r²SCAN-L gives As2NiO9Sr3 (P-3m1, trigonal) (in the Sr3NiSb2O9 lattice) a density of states within about 0.4 eV of the Fermi level of 0.377 states/eV per atom, a spin polarisation near the Fermi level of -18.04 % and a largest spin moment on one atom of 1.661 μB. r²SCAN+rVV10 gives Mo3Se3Te5V (P3m1, trigonal) (P = 6 GPa) a density of states within about 0.4 eV of the Fermi level of 0.134 states/eV per atom, a spin polarisation near the Fermi level of -23.22 % and a largest spin moment on one atom of 1.000 μB. PBEsol predicts that Nb4O5 (P42/nmc, tetragonal) (+2.4% (100) biaxial strain, out-of-plane dimension fixed) has a density of states within about 0.4 eV of the Fermi level of 0.355 states/eV per atom, an energy relative to the unstrained cell of 21.73 meV/atom and a mean in-plane stress, positive in tension of 12.26 GPa. PBEsol gives RhSn2 (Pnma, orthorhombic) ([001]–[100] shear strain: +3.6%) a density of states within about 0.4 eV of the Fermi level of 0.472 states/eV per atom, an energy relative to the unstrained cell of 3.562 meV/atom and a shear stress of 1.570 GPa. LDA gives B5Ga3N6Sb2 (Pm, monoclinic) (P = 5 GPa) a density of states within about 0.4 eV of the Fermi level of 0.140 states/eV per atom. r²SCAN+SOC gives BiLa2Te (Cmme, orthorhombic) a density of states within about 0.4 eV of the Fermi level of 0.524 states/eV per atom. PBEsol gives Mn4Se8Sn (R-3m, rhombohedral) (ferromagnetically ordered) a density of states within about 0.4 eV of the Fermi level of 0.618 states/eV per atom, a spin polarisation near the Fermi level of -27.31 % and a largest spin moment on one atom of 3.333 μB. rev-vdW-DF2 predicts that Si9C7 (P3m1) (at 2 GPa) has a density of states within about 0.4 eV of the Fermi level of 0.203 states/eV per atom. PBEsol predicts that CoMoNi2Si4W (P1, triclinic) has a density of states within about 0.4 eV of the Fermi level of 0.523 states/eV per atom. HSE06 predicts that Co2Cu3Ni6Ru4 (C2/m, monoclinic) (ε_[010] = -0.75%, uniaxial) (remark: doubtful: the run may have ended in a false, metastable or unconverged electronic or spin state) has a density of states within about 0.4 eV of the Fermi level of 0.404 states/eV per atom, a spin polarisation near the Fermi level of -0.68 %, a largest spin moment on one atom of 2.201 μB and an energy relative to the unstrained cell of 0.414 meV/atom. PBEsol gives AlAu8Zn2 (C2/m, monoclinic) ((100)-plane biaxial strain: -3%) a density of states within about 0.4 eV of the Fermi level of 0.277 states/eV per atom, an energy relative to the unstrained cell of 9.739 meV/atom and a mean in-plane stress, positive in tension of -3.255 GPa. PBEsol gives Au2V (Cmcm, orthorhombic) (ε_[100] = -3%, uniaxial) a density of states within about 0.4 eV of the Fermi level of 0.927 states/eV per atom, a largest spin moment on one atom of 1.831 μB, an energy relative to the unstrained cell of 8.043 meV/atom and a uniaxial stress, positive in tension of -6.907 GPa. vdW-DF2 predicts that Co2HfSc2Zr2 (P1, triclinic) has a density of states within about 0.4 eV of the Fermi level of 1.179 states/eV per atom. HSE06 predicts that HfN4VZr2 (Cm, monoclinic) (ε_[100] = -1.5%, uniaxial) has a density of states within about 0.4 eV of the Fermi level of 0.190 states/eV per atom and a largest spin moment on one atom of 1.857 μB. PBEsol+SOC predicts that N5OV6 (I4/mmm, tetragonal) (in the Nb6ON5 lattice) has a density of states within about 0.4 eV of the Fermi level of 0.900 states/eV per atom, a largest spin moment on one atom of 0.431 μB and a largest orbital moment on one atom, in size of 0.006 μB. r²SCAN gives Pb3Si13 (R3m, rhombohedral) (P = 6 GPa) a density of states within about 0.4 eV of the Fermi level of 0.135 states/eV per atom.